DFT results

With HSE06, we obtain for Re on Si's site in zinc-blende SiGe (F-43m) (an ordered alloy, charge 0, spin 1/2, about D2d symmetry, nucleus: Ge with 4 Si at 2.40 Å, 6.05 Å from the atom with the most spin, mean of 4 alike) (remark: the isotropic part lacks core polarization) an isotropic ⁷³Ge hyperfine coupling a of 0.74 MHz and an axial ⁷³Ge hyperfine coupling b (A∥ = a + 2b) of 0.17 MHz.

Calculations on an O atom (bonded to 2 Ga; 3.78 Å from the defect) at an O vacancy (charge 0; the missing O was bonded to 3 Ga; nearest metals Ga at 1.4 Å, Ga at 1.7 Å, Ga at 2.5 Å, Ga at 3.3 Å and Ga at 3.4 Å) in amorphous Ga2O3 with LAK on r²SCAN geometries (remark: such values missed their lab check; a learned potential made the glass) yield a quadrupole coupling C_Q of ¹⁷O of 5.09 MHz.

Calculations on the (10-11) surface plane of elemental bismuth (R-3m) (A7 structure, 18.7 Å slab, relaxed in the 1×1 cell, cut between atomic planes 2.01 Å apart, for the Bi atom 1.51 Å below the outermost atom) with r2SCAN (remark: may depend on the slab's thickness) yield an outward displacement from the bulk site of 0.49 Å, a lateral displacement from the bulk site of 0.29 Å, a Bader charge of 0.01 e and a shortest Bi-Bi distance of 3.064 Å.

Calculations on an O atom (bonded to 3 In; 2.77 Å from the defect) at interstitial H (charge -1; as H on metal; nearest metals In at 1.9 Å, In at 2.0 Å, In at 2.8 Å, In at 3.0 Å and In at 3.3 Å) in amorphous In2O3 (a-In2O3) with r2SCAN (remark: not checked against measurements; a learned potential made the glass; usually not the lowest form at this charge; without the cell's charged background, about 0.2 eV higher per unit of positive charge; with the core hole its sign may differ) yield an initial-state O 1s binding-energy shift (relative to its element's mean in the defect-free film) of -0.37 eV and an initial-state O 1s binding-energy shift (relative to the same atom without the defect) of -0.24 eV.